Simulation summary

LDA run on ordered W0.75Mo0.25C (space group Amm2) finished: density of states within about 0.2 eV of the Fermi level = 0.168 states/eV per atom
SOGGA run on PtB (space group P63/mmc) finished: density of states within about 0.2 eV of the Fermi level = 0.512 states/eV per atom, mean Fermi velocity = 5.258 10⁵ m/s
r2SCAN+rVV10 run on NbTi (space group Cmmm), constrained to the NbAl lattice finished: density of states within about 0.2 eV of the Fermi level = 1.542 states/eV per atom, mean Fermi velocity = 3.782 10⁵ m/s
optB88-vdW run on AgCu2AsTe4 (space group I-42m), biaxially strained by -0.8% in the (001) plane finished: density of states within about 0.2 eV of the Fermi level = 0.299 states/eV per atom